First-principles data

We ran BEEF-vdW on Te (Fmmm) and found that its density of states within about 0.4 eV of the Fermi energy is 0.726 states/eV per atom.
When Cu3Al3SiSe8 (P-4) is calculated with DFT-PBEsol, the volume per atom is 22 Å³/atom.